1. NiAs-type NiBi in P63/mmc: DFT-r2SCAN mass per unit volume 11.56 g/cm^3, E_coh 3.44 eV/atom, density of states at the Fermi energy 0.626 per eV per atom